Simulation summary

3C-SiC, substitutional sodium impurity at the carbon site, relaxed off-site Na configuration, +3 charge state by GGA-PBEsol (remark: from a small supercell, whose images affect the defect strongly; rough, as a distortion around the defect is nearly unstable) => longitudinal force constant between Na and each of the 3 nearest Si atoms neighboring it or its starting site 7.5 eV/Å², longitudinal force constant between Na and each of the 2 nearest C atoms neighboring it or its starting site 1.9 eV/Å², Na–C bond-stretching force constant (3rd closest C atom among the neighbours of Na and of its original site) 1.7 eV/Å², radial force constant for the 4th shortest Na–Si contact (counting Si atoms neighbouring Na or its unrelaxed site) 1.8 eV/Å²